First-principles data

crystal; space group; system; method; remark; result
CH3N3O2Se; P-1; -; r²SCAN+D3(BJ)-ATM; doubtful; hole effective mass (harmonic mean over directions) 3.859 m_e
ZnInAsSe; R3m; -; AK13; -; "hole effective mass (harmonic mean over directions) 0.232 m_e; median optical transition energy 4.956 eV"
C16H11IO; P1; -; r²SCAN+rVV10; -; hole effective mass (harmonic mean over directions) 2.232 m_e
GaAl5P4As2; Cm; -; rSCAN; -; hole effective mass (harmonic mean over directions) 0.379 m_e
Pb5GeO8; P-1; (001) biaxial strain, ε∥ = +2%, ε⊥ = 0; rev-vdW-DF2; doubtful; hole effective mass (harmonic mean over directions) 2.246 m_e
K2ZrTiO6; Cm; -0.8% uniaxial strain along [100]; HSE06 hybrid DFT; doubtful; hole effective mass (harmonic mean over directions) 4.764 m_e
Bi2ScS4Cl; C2/m; -; LAK; -; hole effective mass (harmonic mean over directions) 0.690 m_e
BaCaNH; P63mc; -; vdW-DF-cx; -; hole effective mass (harmonic mean over directions) 1.807 m_e